Computed values

With harmonic transition-state theory on r2SCAN+rVV10//rev-vdW-DF2, we obtain for the reaction Ti(cyclo[CCHCHCHCH])(CH3)2(Cp)* → Ti(CH3)2(Cp)* + cyclo[CCHCHCHCH]* on Al-terminated Al3Ti(110) (remark: the same calculation in rev-vdW-DF2 missed its lab check on barriers; the barrier may be too low, as DFT didn't follow the whole path) a log10 of the forward rate constant in s⁻¹ (200 °C) of 3.2, a log10 of the forward rate constant in s⁻¹ (300 °C) of 5.0 and a log10 of the forward rate constant in s⁻¹ (400 °C) of 6.3.

With harmonic transition-state theory on rev-vdW-DF2, we obtain for CH3CNCH2(ads) → CH2CNCH2(ads) + H(ads) on Al-terminated θ-phase CuAl2(001) (remark: this method missed its lab check on barriers) a log10 of the forward rate constant in s⁻¹ (200 °C) of 2.2, a log10 of the forward rate constant in s⁻¹ (300 °C) of 4.0 and a log10 of the forward rate constant in s⁻¹ (400 °C) of 5.3.

With harmonic transition-state theory on RPBE//rev-vdW-DF2, we obtain for the splitting of surface-bound AlH(Me-amd) into AlH and Me-amd adsorbates on the (0001) face of ruthenium (Me-amd: N,N'-dimethylacetamidinate) a log10 of the forward rate constant in s⁻¹ (200 °C) of -6.3, a log10 of the forward rate constant in s⁻¹ (300 °C) of -3.4, a log10 of the forward rate constant in s⁻¹ (400 °C) of -1.4 and a log10 of the backward rate constant in s⁻¹ (300 °C, per site at unit coverages) of 9.3.

With harmonic transition-state theory on optB88-vdW//rev-vdW-DF2, we obtain for the reaction (Cp)* → cyclo[CCHCHCHCH]* + H* on Si-terminated tetragonal MoSi2(112) (remark: the same calculation in rev-vdW-DF2 missed its lab check on barriers; the surface itself rearranges) a log10 of the forward rate constant in s⁻¹ (200 °C) of -0.5, a log10 of the forward rate constant in s⁻¹ (300 °C) of 2.1 and a log10 of the forward rate constant in s⁻¹ (400 °C) of 3.9.

With harmonic transition-state theory on rev-vdW-DF2, we obtain for SiClN(CH3)2* dissociation to SiN(CH3)2* + Cl* on Ni-terminated δ-Ni2Si(100) (cell axes ordered b < a < c) (remark: this method missed its lab check on barriers) a log10 of the forward rate constant in s⁻¹ (200 °C) of 9.9, a log10 of the forward rate constant in s⁻¹ (300 °C) of 10.6, a log10 of the forward rate constant in s⁻¹ (400 °C) of 11.1 and a log10 of the backward rate constant in s⁻¹ (300 °C, per site at unit coverages) of 10.3.

With harmonic transition-state theory on RPBE//rev-vdW-DF2, we obtain for the reaction AlHCl* → AlCl* + H* on Ir(111) (remark: a bond is so stretched that an adsorbate may be little more than its pieces) a log10 of the forward rate constant in s⁻¹ (200 °C) of 11.8, a log10 of the forward rate constant in s⁻¹ (300 °C) of 12.1 and a log10 of the forward rate constant in s⁻¹ (400 °C) of 12.3.

Calculations on surface decomposition of NbBr3* to NbBr2* + Br* on the Si termination of NbSi2(10-12) with harmonic transition-state theory on rev-vdW-DF2 (remark: this method missed its lab check on barriers; the surface itself rearranges) yield a log10 of the forward rate constant in s⁻¹ (200 °C) of 9.0, a log10 of the forward rate constant in s⁻¹ (300 °C) of 9.7, a log10 of the forward rate constant in s⁻¹ (400 °C) of 10.2 and a log10 of the backward rate constant in s⁻¹ (300 °C, per site at unit coverages) of 8.6.

Calculations on the reaction Mo(N(CH3)2)N* + H* → MoN* + HN(CH3)2* on Mo/N-terminated β-Mo2N(001) with harmonic transition-state theory on RPBE//rev-vdW-DF2 (remark: the saddle is only one stage's, and another may be higher; DFT didn't follow the whole path) yield a log10 of the forward rate constant in s⁻¹ (200 °C, per site at unit coverages) of -5.9, a log10 of the forward rate constant in s⁻¹ (300 °C, per site at unit coverages) of -2.7, a log10 of the forward rate constant in s⁻¹ (400 °C, per site at unit coverages) of -0.4 and a log10 of the backward rate constant in s⁻¹ (300 °C, per site at unit coverages) of 5.8.